{"compound": "aqueous [Bi(C2O4)2(H2O)3]⁻ ion", "system": "distorted pentagonal bipyramidal, singlet, ligand bound by 4 carboxyl O; ligand, in any protonation state: oxalate", "method": "ωB97M-V/SMD//B3LYP-D4 with no outer waters", "minimum WBI of the Bi–O bonds to the ligand's carboxyl donor atoms": 0.30, "largest Wiberg bond index between Bi and a carboxyl O of the ligand": 0.41, "lowest Wiberg index between bismuth and an aqua ligand": 0.15, "highest Wiberg bond index (WBI) between Bi and a coordinated water molecule": 0.16}